Simulation summary

| Formula | Symmetry | Theory | E_surf [J m⁻²] |
|---|---|---|---|
| Ca2Co3O8(110) slab | #12 | r2SCAN | 0.9 |